Calculated properties

According to r2SCAN+U, Y$_{2}$Mn$_{3}$O$_{6}$ (P$\bar{1}$) has a net magnetic moment μ of 0.00 μB/atom.
According to HSE06+D3, CdO (Fm$\bar{3}$m) has a net magnetic moment μ of 0.00 μB/atom.
At the DFT (PBE) level, Pd$_{2}$HfGa (Fm$\bar{3}$m) shows a shear modulus G of 11.9 GPa and a modulus of elasticity of 35 GPa.
According to DFT (PBE), ScZrCoNi (F$\bar{4}$3m) has a V/N of 16.0 Å³/atom.
At the r2SCAN+U level, CoF$_{4}$ (P1) shows a calculated E$_{gap}$ of 1.14 eV.
At the r2SCAN+rVV10 level, NaFeP (P4/nmm) shows a net magnetic moment μ of 0.00 μB/atom.
According to r2SCAN meta-GGA, Li3Ni3MnO8 (C2/m) has a V/N of 8.9 Å³/atom.
According to r2SCAN meta-GGA, GdAu$_{2}$ (Cmcm) has a net magnetic moment μ of 2.46 μB/atom.
According to r2SCAN meta-GGA, Ba$_{3}$InRu$_{2}$O$_{9}$ (P6$_{3}$/mmc) has a net magnetic moment μ of 0.00 μB/atom.
At the r2SCAN+U level, YCu3Cr4O12 (Im-3) shows a crystal density of 5.90 g/cm^3 and a decomposition energy ΔE$_{d}$ (compound minus competing phases) of -20 meV atom⁻¹.
According to r2SCAN+U, CdMoF$_{6}$ (R$\bar{3}$) (remark: the magnetic order is undecided) has a largest atomic magnetic moment of 1.13 μB, a μ_0M_s of 0.20 T and an energy of the lowest non-ferromagnetic order relative to the ferromagnetic state of 0.0 meV per magnetic atom.
According to r2SCAN+rVV10, TlC$_{4}$Br (Immm) has a ΔH$_{f}$ of -0.29 eV atom⁻¹.
According to r2SCAN+rVV10, Ta5NiGa3 (P63/mcm) has a crystal density of 13.71 g/cm^3, a decomposition energy ΔE$_{d}$ (compound minus competing phases) of 90 meV atom⁻¹, an atomization energy per atom of 6.47 eV atom⁻¹ and a DOS at E$_{F}$ of 0.59 per eV per atom.
At the DFT (PBE) level, Tm$_{3}$O$_{3}$(BO$_{3}$) (R$\bar{3}$) shows a crystal density of 8.26 g/cm^3 and a decomposition energy ΔE$_{d}$ (compound minus competing phases) of 95 meV atom⁻¹.
According to HSEsol, RbAuSe$_{2}$ (Pmmm) has a ΔH$_{f}$ of -0.61 eV atom⁻¹.
At the DFT (PBE) level, U$_{3}$Pt$_{3}$Sb$_{4}$ (I$\bar{4}$3d) shows a largest atomic magnetic moment of 1.96 μB, a μ_0M_s of 0.30 T, an absolute value of the spin polarization at E$_{F}$ of 100 % and an energy of the lowest non-ferromagnetic order relative to the ferromagnetic state of 15 meV per magnetic atom.
According to r2SCAN+rVV10, RaCd$_{2}$As$_{2}$ (P$\bar{3}$m1) has a crystal density of 7.04 g/cm^3, a decomposition energy ΔE$_{d}$ (compound minus competing phases) of -85 meV atom⁻¹ and an atomization energy per atom of 2.83 eV atom⁻¹.
According to HSE06 hybrid DFT, ordered Sn$_{0.5}$Si$_{0.5}$P (I$\bar{4}$2d) has a net magnetic moment μ of 0.00 μB/atom.
At the r2SCAN+U level, NaFeO$_{2}$ (P6$_{3}$mc) shows a calculated E$_{gap}$ of 1.87 eV.
At the r2SCAN meta-GGA level, Li$_{3}$LuBi$_{2}$ (P$\bar{3}$m1) shows a ΔH$_{f}$ of -0.73 eV atom⁻¹.
At the r2SCAN meta-GGA level, Mn4Co3Al (R3m) shows a ΔH$_{f}$ of -0.26 eV atom⁻¹.
According to r2SCAN+rVV10, ZnAl$_{2}$Te$_{4}$ (P2$_{1}$/m) has a crystal density of 4.81 g/cm^3, a decomposition energy ΔE$_{d}$ (compound minus competing phases) of 47 meV atom⁻¹ and an atomization energy per atom of 3.25 eV atom⁻¹. Experiment gives ZnAl2Te4 (chalcopyrite type, I-4) a density of 4.965 g/cm³ (calculated from X-ray cell).
According to DFT (PBEsol), Sr$_{2}$BC$_{2}$N$_{2}$(CN) (Cm) has a net magnetic moment μ of 0.00 μB/atom.
According to r2SCAN meta-GGA, NdZnSbO (P4/nmm) (remark: 4f moments left out) has a net magnetic moment μ of 0.00 μB/atom.